Calculations on the reaction Ir(EtCp)(chd)* → Ir(EtCp)* + chd* on Ir(211) precovered with 1.6 (EtCp) per nm² (1.82 nm² cell, chd: 1,3-cyclohexadiene) with rev-vdW-DF2 (remark: this method missed its lab check on clean surfaces' barriers) yield an activation barrier from the adsorbed reactant of 0.73 eV and an energy of the transition state relative to the gas-phase reactant of -2.28 eV. Calculations on monoclinic (P21/c) Hf0.5Zr0.5O2 with Pb on 3.12% of the cation sites and compensating vacancies on 1.56% of the O sites (stress-free, one quasi-random Zr16Hf15PbO63 cell) with HSE06 (remark: not checked against measurements) yield a calculated band gap (counting any defect levels) of 4.08 eV. With RPBE//rev-vdW-DF2, we obtain for Ni(acac) adsorbed on Al/Ni-terminated NiAl(110) precovered with 12.8 Al per nm² (0.94 nm² cell, acac: acetylacetonate) (remark: the same calculation in rev-vdW-DF2 missed its lab check on clean surfaces; an adsorbed state may be short-lived; it binds differently on the clean surface) a change in adsorption energy from the clean surface (positive if weaker) of -1.26 eV. With r2SCAN ΔSCF, we obtain for the O_Se-Hᵢ complex in 2H-WSe₂ (P6₃/mmc, no. 194) (2H polytype, at the measured lattice, charge -1, atom: Se with 3 W at 2.52 Å, 3.3 Å from the defect) (remark: such values missed their lab check, which had only other elements) a core-level Se 3d binding-energy shift (relative to the perfect crystal) of -0.54 eV, an initial-state part of the Se 3d shift (relative to the perfect crystal) of -0.43 eV and a final-state (screening) part of the Se 3d shift (relative to the perfect crystal) of -0.11 eV. With r2SCAN + Boltzmann transport, we obtain for orthorhombic Ni₃Sb (with lattice parameters ordered a < b) (remark: this method missed its lab check) a phonon-limited resistivity at 673 K (along a) of 21.0 μΩ cm, a phonon-limited resistivity at 673 K (along b) of 35.0 μΩ cm, a phonon-limited resistivity at 673 K (along c) of 27.4 μΩ cm and a phonon-limited resistivity at 673 K (averaged over directions) of 26.6 μΩ cm. Calculations on Au on Si's site next to interstitial F in diamond cubic Si (Fd-3m) (charge -1, C1 but nearly Cs symmetry) with r2SCAN yield a bond length F-Si (at the defect, 64-site cell, one k-point) of 1.631 Å and a net spin moment of 1 μB. With r2SCAN, we obtain for L21 Ni₂ScAl (r2SCAN-optimized geometry) a product ρλ of resistivity and mean free path (constant mean free path) of 8.97 ×10⁻¹⁶ Ω m². Calculations on an O atom (bonded to 1 Ga and 3 Zn; 3.26 Å from the defect) at interstitial H (charge -1; as H on metal; nearest metals Zn at 1.6 Å, Zn at 1.7 Å, In at 2.9 Å, In at 3.1 Å and Zn at 3.3 Å) in amorphous mixed oxide of indium, gallium and zinc in the atomic proportions 2:1:3 with HSE06 on r2SCAN geometries (remark: such values missed their lab check; a learned potential made the glass; usually not the lowest form at this charge) yield a quadrupole coupling C_Q of ¹⁷O of 1.72 MHz. Calculations on an O atom (bonded to 2 Si at 1.61 Å with an angle of 144°; 5.7 Å into the amorphous SiO2 from the interface) in a stack of SiO₂ on Si₀.₇₅Ge₀.₂₅(001) pseudomorphic to Si with r2SCAN ΔSCF on HSE06 geometries (remark: atoms' shifts narrowly missed their lab check; one small model of the interface; the alloy is an ordered stand-in) yield a core-level O 1s binding-energy shift (relative to the mean line inside the amorphous SiO2) of -0.01 eV. Calculations on the reaction C2H2* → 2 CH* on Al-terminated γ-TiAl(110) with harmonic transition-state theory on optB88-vdW//rev-vdW-DF2 (remark: the same calculation in rev-vdW-DF2 missed its lab check on barriers) yield a log10 of the forward rate constant in s⁻¹ (200 °C) of 10.8, a log10 of the forward rate constant in s⁻¹ (300 °C) of 11.2, a log10 of the forward rate constant in s⁻¹ (400 °C) of 11.6, a log10 of the backward rate constant in s⁻¹ (300 °C, per site at unit coverages) of 5.7 and a log10 of the reaction probability per collision from the gas (300 °C) of 0.0. Calculations on the 180° domain wall on (010) in polar orthorhombic (Pca21) ZrO2 (with the tetragonal pattern kept and the polar layers in register, strained across the polar axis by 0% along a and -1.5% along b) with HSE06 on r2SCAN+rVV10 geometries (remark: not checked against measurements) yield a wall energy of 317 mJ/m² and a barrier for the whole wall to move one step (with oxygen staying in its cation tetrahedron) of 14.9 mJ/m². With r2SCAN+rVV10, we obtain for an inhibitor layer of phenylphosphonic acid (bound by PhPO3H2 + OH* → PC6H6O3* + H2O) on amorphous SiO₂ surface with an OH density of 4.1 nm⁻² (1.45 nm² surface unit cell) (remark: this method missed its lab check on layers' densities and losses; one patch of a glass that a learned potential made; the slab has a lower form) a saturation coverage (until sites run out or further molecules gain over 0.8 eV less than the first) of 3.4 molecules per nm².